* TaVW$_{4}$ (space group No. 123), neutral tungsten vacancy defect (Va$_\text{W}$) (next to 4 Ta, 1 V and 9 W), pure-element reservoirs, 24-atom supercell: PBEsol formation energy E$_{f}$ 3.95 eV
* RhCoAl$_{2}$ (space group No. 225), neutral rhodium vacancy defect (VRh), 32-atom host supercell: PBEsol DOS within ~0.4 eV of E$_{F}$ 0.345 states/eV per atom
* BaAg$_{2}$SiS$_{2}$Te$_{2}$ (space group No. 5): r²SCAN+SOC effective mass of electrons 0.49 mₑ
* Pd$_{9}$AuSn$_{2}$ (space group No. 123), neutral palladium vacancy defect (VPd) (site 1 of 4), pure-element reservoirs, 24-atom supercell: r²SCAN+D3(BJ)-ATM formation energy E$_{f}$ 1.27 eV
* (10-10) CaMgIn surface (space group No. 189), 6.9 Å thick film: HSE06 (remark: doubtful) DOS within ~0.2 eV of E$_{F}$ 0.608 states/eV per atom
* Mo$_{2}$Zn$_{9}$Al$_{3}$ (space group No. 164), neutral aluminum-on-molybdenum antisite defect (AlMo), 42-atom host supercell: r²SCAN+rVV10 DOS within ~0.4 eV of E$_{F}$ 0.232 states/eV per atom
* Co$_{5}$Ag$_{3}$ (space group No. 65): PBEsol DOS within ~0.4 eV of E$_{F}$ 1.232 states/eV per atom, spin polarization around the Fermi energy -75.37 %, maximum local spin moment 1.723 Bohr magnetons, magnetocrystalline anisotropy energy (MAE, easy axis positive) 0.017 meV per atom, magnetocrystalline anisotropy energy per unit volume (positive values favor an easy axis) 0.208 MJ/m³, orbital magnetic moment μ$_{L}$ of the most magnetic species 0.110 Bohr magnetons
* HMnCl$_{3}$ (space group No. 2), 2D sheet, 2L: HISS (remark: not the ground state) electron affinity χ 2.41 eV
* ordered CdS$_{0.6}$Se$_{0.4}$ (space group No. 5), neutral selenium-on-sulfur antisite defect (SeS) (site 1 of 2), 30-atom host supercell: RS-DDH calculated maximum gap around the Fermi energy 1.935 eV, calculated E$_{LUMO}$ − E$_{HOMO}$ 1.935 eV
* Sc$_{4}$Pt$_{2}$AuAg (space group No. 166), neutral hydrogen in an interstitial position (H$_\text{i}$), 32-atom host supercell: LDA DOS within ~0.4 eV of E$_{F}$ 0.743 states/eV per atom
* (010) Ag$_{3}$BiTe$_{4}$ surface (space group No. 31), 15.5 Å thick film: MS-B86bl work function Φ 4.81 eV
* BaGaTaO5 (space group C2/c), (110) surface, 10.7 Å film: PBEsol surface energy 0.66 J/m^2